Compound, System, Theory, Remark, Result
CH3-functionalized α-cristobalite SiO2(101) with 4.9 Si–CH3 sites/nm², "O atom (in O4Ru; bonded to Ru, and to C of the surface) of reacted RuO4 (turned into CH3O4Ru (with CH3 from the slab, on Si)), coverage = 0.61/nm2", r²SCAN ΔSCF on r²SCAN+rVV10 geometries, not checked against measurements; other products may be lower, initial-state contribution to the O 1s core-level shift relative to O bonded to Ru in gas-phase RuO4 -1.10 eV
pristine hexagonal La2O3(0001), "O atom (bonded to C; O-C 1.15 Å) of intact adsorbed Mo(CO)6, coverage = 0.83/nm2", r²SCAN ΔSCF on r²SCAN+rVV10 geometries, not checked against measurements; a bond of the surface opens, initial-state part of the O 1s shift (relative to O bonded to C in gaseous hexacarbonylmolybdenum) -1.37 eV
"hydroxylated monoclinic HfO2(-111), with 2.3 terminal OH and 2.3 bridging OH per nm²", "O atom (in C5CrO5; bonded to C; O-C 1.15 Å) of the adsorbed product of the step Cr(CO)6 → Cr(CO)5* + CO, coverage 0.76 per nm²", r²SCAN ΔSCF on r²SCAN+rVV10 geometries, "its lab check passed, but had no case like this; the product may have lower forms", "O 1s XPS shift due to initial-state effects, measured from the substrate's own peak 2.02 eV"